Calculated properties

| Compound | Case | Method | Remark | Result |
|---|---|---|---|---|
| surface reaction MoO$_{2}$Br$_{2}$_ads → MoOBr$_{2}$_ads + O_ads on Mo(321) with 5.4 × 10¹⁴ cm⁻² of preadsorbed Si | slab area 1.11 × 10⁻¹⁴ cm² per cell | optB88-vdW//rev-vdW-DF2 | the same calculation in rev-vdW-DF2 missed its lab check on clean surfaces' barriers | energy of the transition state relative to the gas-phase reactant -3.69 eV; energy of the transition state less that on the clean surface, both relative to the gas 2.47 eV |
| reaction Rh(CH2CHCHCH2)(Cp)* → Rh(Cp)* + CH2CHCHCH2* on Rh(111) precovered with 1.9 (Cp) per nm² | slab area 1.57 × 10⁻¹⁴ cm² per cell | optB88-vdW//rev-vdW-DF2 | the same calculation in rev-vdW-DF2 missed its lab check on clean surfaces' barriers; the barrier may be too high, as the path starts above the reactants' lowest state; DFT didn't follow the whole path | energy of the transition state relative to the gas-phase reactant -0.35 eV |
| HI* → H* + I* on CH$_{3}$-precovered Ru(0001) (6.9 CH$_{3}$/nm²) | slab area 1.02 × 10⁻¹⁴ cm² per cell | r²SCAN+rVV10//rev-vdW-DF2 | the same calculation in rev-vdW-DF2 missed its lab check on clean surfaces' barriers; the saddle has no imaginary mode on a rigid slab; any barrier to entering the layer is left out; the saddle is mainly another motion than the bond's breaking | energy of the transition state relative to the gas-phase reactant -0.04 eV |